Computed values

protolytic elimination of CH4 from Ta(CH3)3Cl2 + CH3CH2OH to form Ta(CH3CH2O)(CH3)2Cl2 in the gas phase / ωB97X-D3(BJ) / Ta–C bond distance (reacting bond, first reactant) 2.14 angstrom / Ta–C Mayer bond order in the first reactant (reacting bond) 1.10 / Hirshfeld charge of Ta in the first reactant 0.68 e / separation between the H and O atoms of the second reactant's reacting bond 0.96 angstrom / H–O Mayer bond order in the second reactant (reacting bond) 0.98
protolytic elimination of CH4 from Ta(CH3O)(CH3)2Cl2 + CH3OH to form Ta(CH3O)2(CH3)Cl2 in the gas phase / ωB97X-D3(BJ) / Ta–C bond distance (reacting bond, first reactant) 2.15 angstrom / Ta–C Mayer bond order in the first reactant (reacting bond) 1.08 / Hirshfeld charge of Ta in the first reactant 0.69 e / separation between the H and O atoms of the second reactant's reacting bond 0.96 angstrom / H–O Mayer bond order in the second reactant (reacting bond) 0.98
gas-phase protolysis TaH3Cp2 + CH3CH2OH → TaH3(CH3CH2O)Cp + CpH / ωB97X-D3(BJ) / Ta–C bond distance (reacting bond, first reactant) 2.38 angstrom / Ta–C Mayer bond order in the first reactant (reacting bond) 2.00 / Hirshfeld charge of Ta in the first reactant 0.25 e / separation between the H and O atoms of the second reactant's reacting bond 0.96 angstrom / H–O Mayer bond order in the second reactant (reacting bond) 0.98